Computed values

Compound & Case & Functional & Remark & Change from the bulk in the spacing between cation layers 1 and 2 (counted from the face with the higher vacuum level) [%] & Change from the bulk in the spacing between cation layers 2 and 3 (counted from the face with the higher vacuum level) [%] & Change from the bulk in the spacing between cation layers 3 and 4 (counted from the face with the higher vacuum level) [%] & Change from the bulk in the spacing between cation layers 4 and 5 (counted from the face with the higher vacuum level) [%] \\
\hline
freestanding Hf0.5Zr0.5O2 membrane with (-111) faces and 5 cation layers, derived from the monoclinic P21/c polymorph & Hf/Zr in alternate layers, double-sided adsorption, 4 HF per side, cell area 44 Å² & r2SCAN+rVV10 & not checked against measurements; sensitive to the arrangement of H & 1.0 & 0.6 & 0.6 & 0.9 \\